Simulation summary

Within r2SCAN meta-GGA, RuPt (space group #187) is found to have a calculated band-gap energy of 0.00 eV.
Within DFT (PBE), MgPb$_2$S$_2$Se (space group #44) (+0.5% biaxial strain in the (100) plane) is found to have an a of 4.032 Å, a unit-cell parameter b of 5.994 Å, a c-axis length of 12.57 Å, a density ρ of 6.358 g/cm^3, a mean nearest-neighbour distance of 2.779 Å and a distance from lead to the closest atom in its first coordination shell of 2.879 Å.
Within DFT (PBEsol), Si4C3Ge (space group P63mc) (-4.5% uniaxial strain along [0001]) is found to have an E$_{strain}$ of 33.47 meV atom⁻¹ and a uniaxial stress σ (positive in tension) of -18.81 GPa.
A 2D sheet of InS (+6% biaxial strain in its plane) was studied in PET-OMat-S (machine-learned potential), where its E$_{strain}$ equals 48.64 meV atom⁻¹ and its average in-plane stress (tensile positive) equals 3.354 N/m.
InGaPAs (space group #156) (+1.8% shear strain between [1-100] and [11-20]) was studied in WC, where its E$_{strain}$ equals 0.753 meV atom⁻¹ and its shear component of the stress tensor equals 0.576 GPa.
Within DFT (PBE), L12-ordered CuPt$_3$ is found to have an incompressibility of 224 GPa.
Within AM05, TiO$_2$ (space group #181) is found to have an electron effective mass m* of 1.15 mₑ. Experimentally, TiO2 (anatase, I41/amd) has an electron mass of 1 m_e (smallest effective mass, slightly oxygen-deficient).
Within r2SCAN+D3(BJ), AlB$_3$N$_3$Sb (space group #25) is found to have a density ρ of 3.622 g/cm^3, a mean nearest-neighbour distance of 1.583 Å, an a of 2.846 Å, a unit-cell parameter b of 6.731 Å, a c-axis length of 5.342 Å and a mean Sb-site bond distance (CN = 3) of 2.007 Å.